An O atom (bonded to 1 Ga and 2 Zn; 3.39 Å from the defect) at an O vacancy holding two H (charge +2; as one H on metal and a hydroxyl; the missing O was bonded to 1 Ga and 3 Zn; nearest metals Zn at 1.8 Å, Zn at 1.9 Å, Zn at 2.7 Å, Ga at 3.1 Å and In at 3.4 Å) in amorphous InGaZnO$_{4}$ was studied in r²SCAN (remark: such values missed their lab check; a learned potential made the glass), where its electric quadrupole coupling constant C_Q of the O-17 nucleus equals 3.68 MHz and its η$_{Q}$ equals 0.49.